According to PET-OMat-S+D3(BJ) (machine-learned potential), InGaAlTe₃ (Cm) has an enthalpy of formation of -0.30 eV per atom.
According to PET-OMat-S (machine-learned potential), Co₂Al₃ (I4/mmm) has a lowest optical phonon frequency at Γ (imaginary shown as negative) of 168.5 cm^-1.
At the PBEsol level, Mn3AlB4 (Pmmm) (+2% biaxial strain in the (001) plane) shows a net magnetization of 0.28 μB per atom.
According to PBEsol, TiNb2MoO6 (R3) (on the lattice of TiV2MoO6) has a mean NN distance of 1.958 Å and an average Nb-site bond length (6 nearest neighbors) of 2.037 Å.